NiCoFe<sub>2</sub>Be<sub>2</sub>Si<sub>2</sub> [No. 115], periodic 2/2 multilayer / DFT-PBEsol / calculated energy band gap 0.00 eV
Ti2NbVSi3Pd [Pmm2], 1 + 1 superlattice / PET-OMAD-S (machine-learned potential) (remark: doubtful: it relaxed to a cell whose proportions differ from the given one's by over 8%) / average volume per atom 14.1 Å^3/atom